{"formula": "ThRu2Ge2", "sg": "I4/mmm, No. 139", "xc": "PBEsol", "frequency of the lowest Γ-point optical mode (negative values denote imaginary frequencies) [cm^-1]": 89.50}
{"formula": "cubic perovskite lanthanum aluminum oxide", "xc": "LDA", "frequency of the lowest Γ-point optical mode (negative values denote imaginary frequencies) [cm^-1]": 163.7}
{"formula": "HgZnS2", "sg": "P3m1, No. 156", "xc": "PET-OMAD-S (machine-learned potential)", "frequency of the lowest Γ-point optical mode (negative values denote imaginary frequencies) [cm^-1]": 40.40}
{"formula": "LuInGa2O6", "sg": "P-3m1, No. 164", "xc": "PBEsol", "frequency of the lowest Γ-point optical mode (negative values denote imaginary frequencies) [cm^-1]": 77.92}
{"formula": "Li2TaNbO6", "sg": "P4/mmm", "xc": "PBE", "frequency of the lowest Γ-point optical mode (negative values denote imaginary frequencies) [cm^-1]": -237.8, "relative permittivity ε_r (electronic contribution, averaged over directions)": 5.685, "static refractive index n(0) averaged over directions": 2.384, "birefringence Δn (n_e − n_o)": -0.002}
{"formula": "Ga2AlP3", "sg": "P3m1, No. 156", "xc": "CHGNet 0.3.0 (machine-learned potential)", "frequency of the lowest Γ-point optical mode (negative values denote imaginary frequencies) [cm^-1]": 55.77}
{"formula": "half-Heusler MgNiBi", "case": "external pressure of 2 GPa", "xc": "LDA", "frequency of the lowest Γ-point optical mode (negative values denote imaginary frequencies) [cm^-1]": 168.9}
{"formula": "thallium bismuth sulfide", "sg": "R-3m, No. 166", "xc": "PBE", "frequency of the lowest Γ-point optical mode (negative values denote imaginary frequencies) [cm^-1]": 37.35}
{"formula": "Hf3Si3N8", "sg": "R-3m, No. 166", "xc": "MACE-MPA-0 (machine-learned potential)", "frequency of the lowest Γ-point optical mode (negative values denote imaginary frequencies) [cm^-1]": -96.87}
{"formula": "zinc silicon nitride", "sg": "P3m1, No. 156", "xc": "PBE+D3", "frequency of the lowest Γ-point optical mode (negative values denote imaginary frequencies) [cm^-1]": 156.5}
{"formula": "wurtzite lithium bromide", "sg": "P6_3mc, No. 186", "xc": "vdW-DF-cx", "frequency of the lowest Γ-point optical mode (negative values denote imaginary frequencies) [cm^-1]": 42.38}
{"formula": "GeSi3", "sg": "P3m1, No. 156", "case": "+1.2% (0001) biaxial strain", "xc": "PBEsol", "frequency of the lowest Γ-point optical mode (negative values denote imaginary frequencies) [cm^-1]": 80.27}
{"formula": "NiFe2", "sg": "Fm-3m, No. 225", "xc": "SevenNet-0 (machine-learned potential)", "frequency of the lowest Γ-point optical mode (negative values denote imaginary frequencies) [cm^-1]": 185.1}
{"formula": "rock-salt niobium(IV) carbide", "sg": "Fm-3m, No. 225", "case": "-2.4% (001) biaxial strain", "xc": "MEAM (force field)", "frequency of the lowest Γ-point optical mode (negative values denote imaginary frequencies) [cm^-1]": 476.5}
{"formula": "GaTe", "case": "sheet, +3% biaxial strain in its plane", "xc": "r2SCAN", "frequency of the lowest Γ-point optical mode (negative values denote imaginary frequencies) [cm^-1]": 46.18}
{"formula": "FeNiAgPb", "sg": "P4mm, No. 99", "xc": "PET-OMat-S (machine-learned potential)", "frequency of the lowest Γ-point optical mode (negative values denote imaginary frequencies) [cm^-1]": 71.21}
{"formula": "SrHf7", "sg": "Pmm2", "xc": "SevenNet-0 (machine-learned potential)", "remark": "doubtful: it relaxed to a cell whose proportions differ from the given one's by over 8%", "frequency of the lowest Γ-point optical mode (negative values denote imaginary frequencies) [cm^-1]": 33.92}
{"formula": "LiAgTa2O6", "sg": "R3", "xc": "MACE-MPA-0 (machine-learned potential)", "frequency of the lowest Γ-point optical mode (negative values denote imaginary frequencies) [cm^-1]": 62.77}
{"formula": "InGaAlP3", "sg": "Imm2, No. 44", "xc": "PBEsol", "frequency of the lowest Γ-point optical mode (negative values denote imaginary frequencies) [cm^-1]": 71.60, "relative permittivity ε_r (electronic contribution, averaged over directions)": 9.996, "static refractive index n(0) averaged over directions": 3.162}
{"formula": "Sc2Ga2AlN5", "sg": "R3m", "xc": "MACE-MPA-0 (machine-learned potential)", "frequency of the lowest Γ-point optical mode (negative values denote imaginary frequencies) [cm^-1]": 87.86}
{"formula": "TiNiSi", "sg": "F-43m, No. 216", "case": "-3.6% (110) biaxial strain", "xc": "PET-MAD-S 1.6 (machine-learned potential)", "frequency of the lowest Γ-point optical mode (negative values denote imaginary frequencies) [cm^-1]": 324.1}
{"formula": "akimotoite (magnesium metasilicate)", "sg": "R-3, No. 148", "case": "-1.5% (0001) biaxial strain", "xc": "rigid-ion Morse (force field)", "frequency of the lowest Γ-point optical mode (negative values denote imaginary frequencies) [cm^-1]": 211.4}
{"formula": "Ag3CuSn4", "sg": "P-3m1, No. 164", "xc": "PBEsol", "frequency of the lowest Γ-point optical mode (negative values denote imaginary frequencies) [cm^-1]": 54.52}
{"formula": "wurtzite SiGe", "sg": "P63mc", "case": "+3.6% biaxial strain in the (0001) plane, other dimensions held", "xc": "Tersoff (force field)", "frequency of the lowest Γ-point optical mode (negative values denote imaginary frequencies) [cm^-1]": 119.7}
{"formula": "LaLuO3", "sg": "P3m1", "case": "-1.2% biaxial strain in the (0001) plane", "xc": "MACE-MPA-0 (machine-learned potential)", "frequency of the lowest Γ-point optical mode (negative values denote imaginary frequencies) [cm^-1]": 82.18}
{"formula": "NiCu3Al4", "sg": "P4/mmm, No. 123", "xc": "PET-OMat-S (machine-learned potential)", "frequency of the lowest Γ-point optical mode (negative values denote imaginary frequencies) [cm^-1]": 92.18}
{"formula": "Al3N2P", "sg": "P3m1, No. 156", "xc": "PET-OMat-S (machine-learned potential)", "frequency of the lowest Γ-point optical mode (negative values denote imaginary frequencies) [cm^-1]": 140.3}
{"formula": "InGa2As3", "sg": "I-4m2", "case": "+2.4% biaxial strain in the (001) plane, other dimensions held", "xc": "GFN1-xTB (tight binding)", "frequency of the lowest Γ-point optical mode (negative values denote imaginary frequencies) [cm^-1]": 43.17}
{"formula": "TiSnSe4", "sg": "P3m1", "xc": "PET-MAD-S 1.6+D3(BJ) (machine-learned potential)", "frequency of the lowest Γ-point optical mode (negative values denote imaginary frequencies) [cm^-1]": 21.03}
{"formula": "C3Hf3N8", "sg": "Imm2, No. 44", "xc": "PBE", "frequency of the lowest Γ-point optical mode (negative values denote imaginary frequencies) [cm^-1]": -138.0}
{"formula": "Pb2Cd2SnTe5", "sg": "R3m, No. 160", "xc": "PET-OMat-S (machine-learned potential)", "frequency of the lowest Γ-point optical mode (negative values denote imaginary frequencies) [cm^-1]": -25.25}
{"formula": "CdZn3S3Se", "sg": "Cm, No. 8", "case": "(001)-plane biaxial strain: +1.6%, cell clamped out of plane", "xc": "PBE", "frequency of the lowest Γ-point optical mode (negative values denote imaginary frequencies) [cm^-1]": 54.59, "relative permittivity ε_r (electronic contribution, averaged over directions)": 6.315, "static refractive index n(0) averaged over directions": 2.513}